Computed values

- RbCaMnCl5 (C2/c): r²SCAN+U+rVV10 shifted to the HSE06 gap refractive index at 589 nm in a direction 11° from the a axis 1.64, refractive index for 589 nm light polarised parallel to the b-axis 1.65, principal refractive index at 589 nm (axis inclined 11° to c) 1.66
- monoclinic BaF7FeMg (P2_1/c, monoclinic): r²SCAN+U E_f -3.50 eV per atom
- tetragonal Bi2OSr4 (I4mm, tetragonal): HSE06 calculated band gap 1.43 eV
- tetragonal Bi2Cd (I4/mmm, tetragonal): r²SCAN+rVV10 σ_abs/V for a small spherical nanoparticle in water at λ = 400–700 nm 19 μm²/μm³, σ_abs/V for a small spherical nanoparticle in water at λ = 700–1350 nm 2.4 μm²/μm³
- NaCuZrSe2S (C2/m): HSE06 calculated band gap 0.96 eV
- orthorhombic AsHRb2 (Cmcm, orthorhombic): r²SCAN with spin–orbit coupling spin splitting ΔE_VB 0.00 meV, valence-band spin-splitting coefficient α 0.00 eV Å, spin splitting Δ_CB 0.00 meV, linear spin-splitting coefficient of the conduction band 0.00 eV Å
- tetragonal AlRu4Si3 (I4/mmm, tetragonal): r2SCAN reflectivity at 450 nm 40 %, reflectivity at 550 nm 37 %, reflectivity at 633 nm 32 %, reflectivity at 650 nm 30 %
- WRu2Be (Fm-3m): r2SCAN electronic density of states N(E_F) with SO coupling 0.11 per eV per atom, cohesive energy including spin-orbit coupling 6.14 eV per atom